Si₂N₂O (No. 36), (110) slab, 9.4 Å film by DFT-PBE => ionization energy 6.67 eV